Within RPA@r²SCAN, CrCo in P-6m2 is found to have a total energy with respect to the P4/mmm structure of 75.62 meV per atom. orthorhombic Ge2Sc in No. 63 was studied in GAM (remark: doubtful: it relaxed to a cell whose proportions differ from the given one's by over 8%), where its density of states N(E) averaged over approximately EF ± 0.2 eV equals 0.431 states/eV per atom. BaCu2SiSe4 in I222 (+1.6% uniaxial strain along [100]) was studied in PBEsol, where its strain energy per atom equals 1.159 meV per atom and its uniaxial stress σ (positive in tension) equals 0.998 GPa. Within r2SCAN, K2CdCl2Br2 in I4/mmm is found to have a theoretical bandgap energy of 3.43 eV. monoclinic Fe2MnPd2Pt in No. 10 was studied in PET-OMat-S (machine-learned potential) (remark: not the ground state), where its ΔHf equals -0.16 eV per atom. Within HSE06, triclinic Ag2CdGeSTe3 in No. 1 (P1 chemical order, 67% hetero-pairs) is found to have a theoretical bandgap energy of 1.08 eV. Li3Ge in Fm-3m was studied in RPA@PBEsol (remark: doubtful: it includes the strain energy of another functional's geometry), where its ΔHf equals -0.33 eV per atom. Within r²SCAN+rVV10, orthorhombic SeSnTeZn in No. 38 is found to have a cell volume per atom of 26.7 Å³ per atom. rhombohedral BiCa2O6Pb in No. 146 was studied in mTASK, where its power reflection coefficient at 589 nm equals 9.060 %, its refractive index n (λ = 589 nm) equals 1.813, its Im(ñ) at 589 nm equals 0.247, its refractive index n (λ = 193 nm) equals 1.353 and its Im(ñ) at 193 nm equals 0.855. trigonal C2Mg2NbZr3 in No. 156 was studied in LAK (remark: doubtful: it includes the strain energy of another functional's geometry), where its ΔHf equals -0.46 eV per atom. triclinic C54H58Sn2 in No. 2 was studied in rVV10 (remark: doubtful), where its electron band mass equals 1.32 m₀. Within PBEsol, monoclinic MnNi2 in No. 11 (under uniaxial strain of -1.5% in the [100] direction) is found to have a longest Ni bond length in the first coordination shell of 2.503 Å and a mean ε_trans of 0.385 %.